Calculated properties

Calculations on trigonal LiLuMgN₂ [P3m1] (temperature: 300) with Boltzmann equation in r2SCAN yield a r2SCAN direction-averaged lattice thermal conductivity κL at 300 K of 11.1 W/m-K, a minimum over directions of the lattice thermal conductivity κl at 300 K from r2SCAN Boltzmann transport of 7.65 W/m-K, a ratio of maximum to minimum directional lattice thermal conductivity at 300 K from the Boltzmann transport equation with the r2SCAN functional of 1.67, a r2SCAN BTE mode-averaged phonon linewidth normalized by frequency at 300 K of 1.7 % and a fraction of the phonon thermal conductivity carried by interband tunneling at 300 K (r2SCAN BTE) of 2 %.

Calculations on rhombohedral La₂MgRu₃ [R3̄m] with r²SCAN yield a calculated band gap Eg of 0.00 eV.

Calculations on cubic Na₃SbO₃ [I4̄3m] with r²SCAN yield an ion-clamped dielectric constant (r²SCAN) of 3.23.

Calculations on YAgS2 [R-3m] with r²SCAN yield an electron density-of-states effective mass of 2.83 m₀, a minimum directional electron effective mass of 0.89 m₀, a largest principal value of the conduction-band effective mass tensor of 2.65 m₀, an interband spacing to the next-higher band at the electron band edge of 1.28 eV, a hole DOS mass of 4.41 m₀ and a smallest principal effective mass of holes of 0.56 m₀.